Simulation summary

| compound | case | functional | remark | result |
|---|---|---|---|---|
| amorphous In-Ga-Zn oxide (In:Ga:Zn = 1:2:1) | Ga atom (neighbours O at 1.85, 1.96, 1.97 and 2.19 Å; H at 1.60 Å; nearest metal Ga at 3.04 Å; 1.6 Å from the defect) at interstitial H (charge -1; as H on metal; nearest metals Ga at 1.6 Å, Zn at 2.1 Å, In at 2.8 Å, Zn at 3.0 Å and Zn at 3.2 Å) | LAK on r2SCAN geometries | such values missed their lab check; a learned potential made the glass; usually not the lowest form at this charge | quadrupole coupling C_Q of ⁷¹Ga -31.9 MHz; field-gradient asymmetry η 0.26 |
| In-Ga-Zn oxide (amorphous, 2:1:1 metal atomic ratio) | Ga atom (bonded to 5 O; 3.46 Å from the defect) at an O vacancy (charge +2; the missing O was bonded to 2 In and 1 Ga; nearest metals In at 2.0 Å, In at 2.3 Å, Ga at 2.5 Å, In at 3.1 Å and In at 3.4 Å) | LAK on r2SCAN geometries | such values missed their lab check; a learned potential made the glass; includes a lasting rearrangement of the glass | quadrupole coupling C_Q of ⁷¹Ga -22.4 MHz |
| amorphous In-Ga mixed oxide with a molar In-to-Ga ratio of 1:2 | Ga atom (bonded to 5 O at 1.89 to 2.05 Å), defect-free, quenched sample 7 | r2SCAN | such values missed their lab check; a learned potential made the glass | quadrupole coupling C_Q of ⁷¹Ga 11.3 MHz; field-gradient asymmetry η 0.73 |
| amorphous In-Ga-Zn oxide (In:Ga:Zn = 2:3:1) | Ga atom (bonded to 4 O at 1.84 to 1.88 Å) (the higher in coupling of 2 such), defect-free, quenched sample 7 | HSE06 on r2SCAN geometries | such values missed their lab check; a learned potential made the glass | quadrupole coupling C_Q of ⁷¹Ga -13.7 MHz |
| amorphous Ga-Zn oxide (Ga:Zn = 2:1) | Ga atom (bonded to 4 O at 1.81 to 1.91 Å) (the lower in coupling of 2 such), defect-free, quenched sample 7 | HSE06 on r2SCAN geometries | such values missed their lab check; a learned potential made the glass | quadrupole coupling C_Q of ⁷¹Ga -22.6 MHz |
| amorphous In-Ga mixed oxide with a molar In-to-Ga ratio of 1:5 | Ga atom (bonded to 4 O; to 5 O without the defect; 2.49 Å from the defect) at an O vacancy holding two H (charge +2; as one H on metal and a hydroxyl; the missing O was bonded to 3 Ga; nearest metals Ga at 1.8 Å, Ga at 2.1 Å, Ga at 2.1 Å, Ga at 3.1 Å and Ga at 3.6 Å) | HSE06 on r2SCAN geometries | such values missed their lab check; a learned potential made the glass | quadrupole coupling C_Q of ⁷¹Ga 23.8 MHz |
| Ga₂O₃ in the amorphous phase | Ga atom (bonded to 4 O; 2.76 Å from the defect) at an O vacancy with one H 2.1 Å away (charge -1; as H on metal; the missing O was bonded to 3 Ga; the metals nearest to the vacant site are Ga at 1.4 Å, Ga at 1.6 Å, Ga at 2.2 Å, Ga at 3.2 Å and Ga at 3.6 Å) | HSE06 on r2SCAN geometries | such values missed their lab check; a learned potential made the glass; metals trap two of the electrons; the sign means little, as η is near 1 | quadrupole coupling C_Q of ⁷¹Ga 19.6 MHz |
| amorphous In-Ga mixed oxide with a molar In-to-Ga ratio of 2:1 | Ga atom (bonded to 5 O; 3.52 Å from the defect) at an O vacancy (charge +2; the missing O was bonded to 3 In and 1 Ga; nearest metals In at 2.3 Å, Ga at 2.4 Å, In at 2.5 Å, In at 3.2 Å and Ga at 3.5 Å) | LAK on r2SCAN geometries | such values missed their lab check; a learned potential made the glass | quadrupole coupling C_Q of ⁷¹Ga 14.9 MHz |
| amorphous Ga-Zn mixed oxide with a molar Ga-to-Zn ratio of 1:2 | Ga atom (neighbours O at 1.83, 1.85, 1.86 and 2.01 Å; nearest metal Zn at 3.15 Å; 3.86 Å from the defect) at an O vacancy (charge +2; the missing O was bonded to 1 Ga and 2 Zn; nearest metals Ga at 1.9 Å, Zn at 2.6 Å, Zn at 3.0 Å, Ga at 3.0 Å and Zn at 3.6 Å) | r2SCAN | such values missed their lab check; a learned potential made the glass | quadrupole coupling C_Q of ⁷¹Ga 25.0 MHz; field-gradient asymmetry η 0.32 |
| In-Ga-Zn oxide (amorphous, 3:2:1 metal atomic ratio) | Ga atom (bonded to 4 O; 3.76 Å from the defect) at interstitial H (charge -1; as H on metal; nearest metals Zn at 1.7 Å, In at 1.8 Å, In at 2.6 Å, In at 3.3 Å and Ga at 3.7 Å) | LAK on r2SCAN geometries | such values missed their lab check; a learned potential made the glass; usually not the lowest form at this charge | quadrupole coupling C_Q of ⁷¹Ga 13.2 MHz |
| amorphous Ga-Zn oxide (Ga:Zn = 5:1) | Ga atom (bonded to 5 O; 3.42 Å from the defect) at an O vacancy (charge +2; the missing O was bonded to 3 Ga; nearest metals Ga at 1.5 Å, Ga at 2.0 Å, Ga at 2.8 Å, Ga at 3.0 Å and Ga at 3.4 Å) | r2SCAN | such values missed their lab check; a learned potential made the glass | quadrupole coupling C_Q of ⁷¹Ga 8.8 MHz; field-gradient asymmetry η 0.40 |
| amorphous In-Ga-Zn oxide (In:Ga:Zn = 2:1:3) | Ga atom (bonded to 4 O; 2.90 Å from the defect) at an O vacancy holding two H (charge 0; as two H on metals; the missing O was bonded to 2 In and 2 Zn; nearest metals In at 2.2 Å, In at 2.2 Å, Zn at 2.4 Å, Zn at 3.1 Å and Zn at 3.1 Å) | r2SCAN | such values missed their lab check; a learned potential made the glass | quadrupole coupling C_Q of ⁷¹Ga 19.2 MHz; field-gradient asymmetry η 0.82 |
| In-Ga-Zn oxide (amorphous, 1:3:6 metal atomic ratio) | Ga atom (bonded to 4 O; 3.41 Å from the defect) at an O vacancy holding two H (charge 0; as two H on metals; the missing O was bonded to 3 In and 1 Zn; nearest metals Zn at 2.3 Å, In at 2.3 Å, In at 2.4 Å, In at 2.5 Å and In at 3.0 Å) | HSE06 on r2SCAN geometries | such values missed their lab check; a learned potential made the glass | quadrupole coupling C_Q of ⁷¹Ga -20.1 MHz |
| low-density non-crystalline InGaZnO₄ (mass density 5.24 g/cm³) | Ga atom (bonded to 4 O; 3.40 Å from the defect) at an O vacancy with one H 2.5 Å away (charge -1; as H on metal; the missing O was bonded to 2 In and 2 Zn; the metals nearest to the vacant site are In at 1.7 Å, Zn at 1.8 Å, In at 2.1 Å, Zn at 2.3 Å and Ga at 3.4 Å) | HSE06 on r2SCAN geometries | such values missed their lab check; a learned potential made the glass; it may ionize in a larger cell; metals trap two of the electrons, and in HSE06 such forms are almost never as stable as charge +1 | quadrupole coupling C_Q of ⁷¹Ga 24.8 MHz |
| amorphous In-Ga-Zn oxide (In:Ga:Zn = 1:4:1) | Ga atom (bonded to 5 O; 3.64 Å from the defect) (the higher in coupling of 2 such) at interstitial H (charge +1; as a hydroxyl; nearest metals Ga at 2.4 Å, Ga at 2.4 Å, Ga at 2.8 Å, Zn at 2.9 Å and Ga at 3.0 Å) | HSE06 on r2SCAN geometries | such values missed their lab check; a learned potential made the glass | quadrupole coupling C_Q of ⁷¹Ga -7.8 MHz |
| In-Ga-Zn oxide (amorphous, 1:3:2 metal atomic ratio) | Ga atom (with a share of the trapped electrons; neighbours O at 1.83, 1.86 and 1.94 Å; nearest metal Ga at 2.39 Å; 1.69 Å from the defect) at an O vacancy (charge 0; the missing O was bonded to 2 Ga and 1 Zn; nearest metals Ga at 1.7 Å, Ga at 1.7 Å, Zn at 2.8 Å, Ga at 3.2 Å and Ga at 3.3 Å) | LAK on r2SCAN geometries | such values missed their lab check; a learned potential made the glass; the sign means little, as η is near 1 | quadrupole coupling C_Q of ⁷¹Ga 18.4 MHz; field-gradient asymmetry η 0.98 |